Ga3Pd2Ca3Ge [No. 157], neutral germanium-on-gallium antisite defect, 27-atom cell by rev-vdW-DF2 => electronic density of states near the Fermi level (within about 0.4 eV) 0.394 states/eV per atom